{"formula": "Ti₄CN₃", "sg": "R3̄m", "case": "biaxially strained by +3% in the (0001) plane", "xc": "DFT (PBEsol)", "lattice parameter a [angstrom]": 3.078, "lattice constant c [angstrom]": 28.79, "D_calc [g/cc]": 5.178, "average distance from each atom to its closest neighbor [angstrom]": 2.138, "min. N–1NN distance [angstrom]": 2.134, "longest N bond length in the first coordination shell [angstrom]": 2.163}